DFT results

Compound, Space group, Theory, Result
triclinic Cs₂BaPu₃O₁₂, "P1̄, No. 2", r2SCAN+U, mean atomic volume 18 Å3/atom
ErPdCu4, F-43m, r2SCAN meta-GGA, electric field gradient Vzz at Er 0.00 ×10²¹ V/m²; electric field gradient Vzz at Pd 0.00 ×10²¹ V/m²; electric field gradient Vzz at Cu -3.16 ×10²¹ V/m²; quadrupole asymmetry parameter for copper 0.00; Cu quadrupolar coupling constant CQ (absolute value) 16.8 MHz; maximum copper nuclear quadrupole resonance (NQR) frequency 8.40 MHz
MgGa, P4/mmm, r2SCAN meta-GGA, "abs. cross section per particle volume (small sphere in water, 400–700 nm) 8.5 μm²/μm³; abs. cross section per particle volume (small sphere in water, 700–1350 nm) 2.6 μm²/μm³"
cubic Rb₂PdSnBr₆, "Fm3̄m, No. 225", r2SCAN+rVV10, electric field gradient Vzz at Rb 0.02 ×10²¹ V/m²; electric field gradient Vzz at Sn -1.92 ×10²¹ V/m²; quadrupole asymmetry parameter for tin 0.00; electric field gradient Vzz at Br 36.2 ×10²¹ V/m²; quadrupole asymmetry parameter for bromine 0.01; Br quadrupolar coupling constant CQ (absolute value) 270 MHz
orthorhombic Y₂Pt₂In, "Cmmm, No. 65", r2SCAN meta-GGA, In 5p orbital occupancy per atom 2.3; occupied In 5p band centre relative to EF -2.27 eV
tetragonal NaPrO₂, "I4₁/amd, No. 141", r2SCAN meta-GGA, bulk modulus divided by modulus of rigidity 2.12; speed of sound (longitudinal) 5.36 km s⁻¹; transverse acoustic velocity 2.89 km s⁻¹; average elastic wave velocity vm 3.22 km s⁻¹; Debye temperature TD 381 K; minimum lattice contribution to the thermal conductivity 0.98 W m-1 K-1
monoclinic NaBa₂YTe₄, "P2/m, No. 10", r2SCAN+rVV10, mean atomic volume 37 Å3/atom
LiC3O3N3H3Cl, R3m, r2SCAN+rVV10 shifted to the HSE06 gap, long-wavelength limit of the optical refractive index n∞ 1.65; ε∞ 2.72; index of refraction at 589 nm 1.67; double refraction at long wavelengths 0.293; birefringence at 589 nm 0.313; Abbe number Vd 42